Calculated properties

Formula  Space group  Functional  Result
BiTl₄Br₇  No. 12  r2SCAN+rVV10  average Bader charge of Tl 0.68 e; average Bader charge of Bi 1.51 e; average Bader charge of Br -0.61 e
ZrNiSb  F-43m  r²SCAN  average Bader charge of Zr 1.50 e; average Bader charge of Ni -0.81 e; average Bader charge of Sb -0.70 e